At the r²SCAN+rVV10 level, huangite (CaAl$_6$(SO$_4$)$_4$(OH)$_{12}$) shows a conduction-band density-of-states effective mass of 0.51 m0, an effective density of states in the conduction band at 300 K of 9.1e+18 cm⁻³, a CB1–CB2 separation of 0.55 eV, an effective mass of holes of 5.2 m0, a hole DOS mass m$_{dh}$ of 9.8 m0 and a VB effective density of states at 300 K of 7.7e+20 cm⁻³. According to r2SCAN, HgCd$_2$O$_2$Cl$_2$ [C2/m] has a conduction-band density-of-states effective mass of 0.35 m0, an effective density of states in the conduction band at 300 K of 5.2e+18 cm⁻³, a CB1–CB2 separation of 3.04 eV, an effective mass of holes of 2.0 m0, a hole DOS mass m$_{dh}$ of 3.8 m0 and a VB effective density of states at 300 K of 1.9e+20 cm⁻³. At the r2SCAN level, Na$_2$S$_3$ (sodium sulfide) [C2/c] shows a conduction-band density-of-states effective mass of 4.8 m0, an effective density of states in the conduction band at 300 K of 2.6e+20 cm⁻³, a CB1–CB2 separation of 0.62 eV, an effective mass of holes of 1.3 m0, a hole DOS mass m$_{dh}$ of 2.0 m0 and a VB effective density of states at 300 K of 7.1e+19 cm⁻³. At the r2SCAN level, KSb(SO$_4$)$_2$ [P2$_1$/c] shows a conduction-band density-of-states effective mass of 6.7 m0, an effective density of states in the conduction band at 300 K of 4.3e+20 cm⁻³, a CB1–CB2 separation of 0.00 eV, an effective mass of holes of 24 m0, a hole DOS mass m$_{dh}$ of 18 m0 and a VB effective density of states at 300 K of 1.9e+21 cm⁻³. According to r2SCAN, Li$_5$BiS$_4$ (lithium bismuth sulfide) [Immm] has a conduction-band density-of-states effective mass of 1.1 m0, an effective density of states in the conduction band at 300 K of 2.8e+19 cm⁻³, a CB1–CB2 separation of 0.23 eV, an effective mass of holes of 0.58 m0, a hole DOS mass m$_{dh}$ of 2.8 m0 and a VB effective density of states at 300 K of 1.2e+20 cm⁻³. At the r²SCAN+rVV10 level, C$_{17}$H$_{13}$FN$_2$OS [P$\bar{1}$] shows a conduction-band density-of-states effective mass of 5.8 m0, an effective density of states in the conduction band at 300 K of 3.5e+20 cm⁻³, a CB1–CB2 separation of 0.35 eV, an effective mass of holes of 4.2 m0, a hole DOS mass m$_{dh}$ of 4.9 m0 and a VB effective density of states at 300 K of 2.7e+20 cm⁻³. According to r2SCAN, NaLi$_2$LaP$_2$ (sodium lithium lanthanum phosphide) [P$\bar{3}$m1] has a conduction-band density-of-states effective mass of 1.4 m0, an effective density of states in the conduction band at 300 K of 4.1e+19 cm⁻³, a CB1–CB2 separation of 1.36 eV, an effective mass of holes of 0.61 m0, a hole DOS mass m$_{dh}$ of 1.1 m0 and a VB effective density of states at 300 K of 2.9e+19 cm⁻³. At the r²SCAN+U level, LiSm$_2$FeO$_6$ (lithium samarium iron oxide) [R$\bar{3}$] shows a conduction-band density-of-states effective mass of 4.7 m0, an effective density of states in the conduction band at 300 K of 2.6e+20 cm⁻³, an energy offset of the next same-spin conduction band of 0.09 eV, an effective mass of holes of 1.6 m0, a hole DOS mass m$_{dh}$ of 2.0 m0 and a VB effective density of states at 300 K of 7e+19 cm⁻³. According to r²SCAN+rVV10, RhGeTe3 [R-3] has a conduction-band density-of-states effective mass of 1.1 m0, an effective density of states in the conduction band at 300 K of 2.8e+19 cm⁻³, a CB1–CB2 separation of 0.85 eV, an effective mass of holes of 1.0 m0, a hole DOS mass m$_{dh}$ of 2.4 m0 and a VB effective density of states at 300 K of 9.3e+19 cm⁻³. At the r²SCAN+rVV10 level, Cs$_2$NaLaCl$_6$ (cesium sodium lanthanum chloride) [C2/m] shows a conduction-band density-of-states effective mass of 34 m0, an effective density of states in the conduction band at 300 K of 4.9e+21 cm⁻³, a CB1–CB2 separation of 0.07 eV, an effective mass of holes of 3.1 m0, a hole DOS mass m$_{dh}$ of 9.5 m0 and a VB effective density of states at 300 K of 7.3e+20 cm⁻³. According to r2SCAN, Rb$_3$TlAc$_2$O$_6$ (rubidium thallium actinium oxide) [C2/m] has a conduction-band density-of-states effective mass of 0.50 m0, an effective density of states in the conduction band at 300 K of 8.9e+18 cm⁻³, a CB1–CB2 separation of 3.04 eV, an effective mass of holes of 2.9 m0, a hole DOS mass m$_{dh}$ of 6.8 m0 and a VB effective density of states at 300 K of 4.5e+20 cm⁻³. At the r²SCAN+rVV10 level, C16H20Cl2FeMnN6O2 [P-1] shows a conduction-band density-of-states effective mass of 3.8 m0, an effective density of states in the conduction band at 300 K of 1.9e+20 cm⁻³, an energy offset of the next same-spin conduction band of 0.26 eV, a spin splitting between the conduction band edges of 0.00 eV, an effective mass of holes of 33 m0 and a hole DOS mass m$_{dh}$ of 8.1 m0. At the r²SCAN+rVV10 level, C$_6$H$_{12}$N$_2$O$_7$P$_2$ [P$\bar{1}$] shows a conduction-band density-of-states effective mass of 9.6 m0, an effective density of states in the conduction band at 300 K of 7.4e+20 cm⁻³, a CB1–CB2 separation of 0.06 eV, an effective mass of holes of 10 m0, a hole DOS mass m$_{dh}$ of 7.5 m0 and a VB effective density of states at 300 K of 5.2e+20 cm⁻³. At the r²SCAN+rVV10 level, SnH$_2$I$_2$ [C2/m] shows a conduction-band density-of-states effective mass of 0.97 m0, an effective density of states in the conduction band at 300 K of 2.4e+19 cm⁻³, a CB1–CB2 separation of 1.06 eV, an effective mass of holes of 0.74 m0, a hole DOS mass m$_{dh}$ of 1.2 m0 and a VB effective density of states at 300 K of 3.4e+19 cm⁻³. At the r²SCAN+U+rVV10 level, Ra$_2$VCl$_6$ (radium vanadium chloride) [P2$_1$/c] shows a conduction-band density-of-states effective mass of 0.85 m0, an effective density of states in the conduction band at 300 K of 2e+19 cm⁻³, an energy offset of the next same-spin conduction band of 0.00 eV, an effective mass of holes of 5.4 m0, a hole DOS mass m$_{dh}$ of 5.7 m0 and a VB effective density of states at 300 K of 3.4e+20 cm⁻³. At the r²SCAN+U level, K$_2$CrCl$_5$·H$_2$O [Pnma] shows a conduction-band density-of-states effective mass of 5.8 m0, an effective density of states in the conduction band at 300 K of 3.5e+20 cm⁻³, an energy offset of the next same-spin conduction band of 0.00 eV, an effective mass of holes of 6.4 m0, a hole DOS mass m$_{dh}$ of 7.2 m0 and a VB effective density of states at 300 K of 4.8e+20 cm⁻³.